Computed values

Cd₃Al₂Sn₃As₈ (space group P4̄2m, No. 111), (001)-oriented surface / r2SCAN+rVV10 / surface formation energy: 0.73 J m⁻²
Mo₂N (space group P6₃/mmc, No. 194), (101̄1)-oriented surface / DFT (r2SCAN) / surface formation energy: 2.76 J m⁻²
ordered CsIn₀.₅Ga₀.₅F₃ (space group R3̄m, No. 166), (101̄4)-oriented surface / r2SCAN+rVV10 / surface formation energy: 0.24 J m⁻²
Zr₃As₂N₂ (space group P3̄m1, No. 164), (0001)-oriented surface / DFT-PBEsol / surface formation energy: 0.20 J m⁻²
ScNi₄Si (space group Cccm, No. 66), (100)-oriented surface, no spin / DFT (r2SCAN) / surface formation energy: 2.12 J m⁻²
Bi₈Ge₃O₁₈ (space group P1, No. 1), (100)-oriented surface / DFT (r2SCAN) / surface formation energy: 0.46 J m⁻²
NaSr₃Mn₄O₁₂ (space group P3̄m1, No. 164), (101̄0)-oriented surface / DFT (r2SCAN) / surface formation energy: 1.01 J m⁻²
Fe₃NiAl₄ (space group P4/mmm, No. 123), (110)-oriented surface / DFT (r2SCAN) / surface formation energy: 1.96 J m⁻²
Ca2As2O7 (space group C2/c), (111) surface / DFT (r2SCAN) / surface formation energy: 0.82 J m⁻²
CsLuO₂ (space group I4̄2d, No. 122), (301)-oriented surface / DFT (r2SCAN) / surface formation energy: 0.97 J m⁻²
GaAl₂Sb₃ (space group Pmn2₁, No. 31), (100)-oriented surface / r2SCAN+rVV10 / surface formation energy: 0.74 J m⁻²
MgNbAl2 (space group P4/mmm), (212) surface / DFT-PBEsol / surface formation energy: 1.45 J m⁻²